Computed values

[r²SCAN+rVV10] ZnC6H2O4N2·2H2O (space group P-1): elastic constant (C45) = -7.4 GPa, elastic constant (C46) = -3.7 GPa, elastic constant (C56) = 6.9 GPa
[r²SCAN+U] Mn6O7F5 (space group P1): energy of formation = -2.3 eV per atom